Computed values

- AlCl3 adsorbed on α-cristobalite SiO2(101) with 4.9 Si-H per nm², coverage 0.61 per nm², intact: HSE06-D3//r2SCAN+rVV10 (remark: not checked against measurements) adsorption energy (against half a free Al2Cl6 molecule) -0.36 eV
- H-covered GaN(0001), reaction InCH3(g) → InCH3* (adsorption of a growth species), H on three top atoms in four, 1.05 nm² cell: HSE06-D3(BJ)//r2SCAN+rVV10 (remark: not checked against measurements) adsorption energy (negative if bound) -2.42 eV